mBEEF predicts that Hf<sub>2</sub>W<sub>2</sub>C<sub>3</sub> (C2/m) has a density of states within about 0.2 eV of the Fermi level of 0.394 states/eV per atom.

DFT (PBEsol) predicts that Al<sub>2</sub>Ti (Cmmm) (+2.25% (100) biaxial strain, out-of-plane dimension fixed) has a density of states within about 0.2 eV of the Fermi level of 0.451 states/eV per atom, an energy relative to the unstrained cell of 12.78 meV/atom and a mean in-plane stress, positive in tension of 5.548 GPa.

LDA+SOC gives AlSb (R-3m) (at 6 GPa) a density of states within about 0.2 eV of the Fermi level of 0.497 states/eV per atom and a mean Fermi velocity of 14.09 10⁵ m/s.

OFR2 gives TiMo (Fd-3m) a density of states within about 0.2 eV of the Fermi level of 1.578 states/eV per atom.